Computed values

r²SCAN+rVV10 predicts that Li5SbS [I41md] has a magnetic moment per atom of 0.00 μ_B/atom.

r²SCAN+rVV10 predicts that BaRh4P4 [Cmmm] has a magnetic moment per atom of 0.00 μ_B/atom.

r²SCAN+D4 predicts that BiSb2Se2 [C2/m] has a magnetic moment per atom of 0.00 μ_B/atom.

r²SCAN+rVV10 predicts that CdAs [I4/mmm] has a magnetic moment per atom of 0.00 μ_B/atom.

HSE06 predicts that Ba2CdSb2 [Cmc21] has a magnetic moment per atom of 0.00 μ_B/atom.

r²SCAN+rVV10 gives tetragonal Hf3S [I-4] a magnetic moment per atom of 0.00 μ_B/atom.

PBE predicts that tetragonal Pd2PrSi2 [I4/mmm] (remark: 4f moments left out) has a magnetic moment per atom of 0.00 μ_B/atom.

r²SCAN+U predicts that triclinic Mn3Li5F12 [P1] has a magnetic moment per atom of 0.00 μ_B/atom.

PBE predicts that tetragonal CdTe [P4/nmm] has a magnetic moment per atom of 0.00 μ_B/atom.

r²SCAN+rVV10 gives orthorhombic CoOF [Pca21] a magnetic moment per atom of 0.00 μ_B/atom.

r2SCAN gives MnTcF6 [P2/c] a magnetic moment per atom of 0.00 μ_B/atom.

HSEsol predicts that tetragonal ordered MgGe0.5Si0.5As2 [I-4] has a magnetic moment per atom of 0.00 μ_B/atom.

r²SCAN+rVV10 gives K2B2O3S [P1] a magnetic moment per atom of 0.00 μ_B/atom.

HSEsol predicts that orthorhombic TaPbCsO4 [Pnma] has a magnetic moment per atom of 0.00 μ_B/atom.

r2SCAN predicts that cubic SnRhHf [F-43m] has a magnetic moment per atom of 0.00 μ_B/atom.

HSE06 predicts that tetragonal BaXeF8 [P422] has a magnetic moment per atom of 0.00 μ_B/atom.